Compound, Space group, Case, Functional, Remark, Result
Pb₂Hg₂ZnS₅, "I4̄m2, No. 119", constrained to the Cd₂Hg₂ZnS₅ lattice, GGA-PBEsol, without LO-TO splitting, highest phonon wavenumber at q = 0 (without LO–TO splitting) 365 cm⁻¹
MgLaCu₂Ge₂, "P3̄m1, No. 164", -, SCAN, -, density of states N(E) averaged over approximately EF ± 0.2 eV 0.360 states/eV per atom